Calculated properties

We ran DD-PBE0 on HSE06 geometries on Cl on O's site next to a vacancy of O in monoclinic ZrO2 (space group P21/c) (charge 0, spin 1/2, on the O site with 3 Zr at a mean 2.09 Å and the O site with 3 Zr at a mean 2.09 Å, about C1 symmetry, nucleus: Zr with 5 O at 2.11 to 2.34 Å and 1 Cl at 2.42 Å, with the most spin) (remark: hardly checked against measurements for such a metal; much of the isotropic part may be the PAW potential's error; the isotropic part is numerically unsure by about 3 MHz; the orbital term is left out, and may be large; the isotropic part lacks core polarization) and found that its isotropic ⁹¹Zr hyperfine coupling a is 44.4 MHz.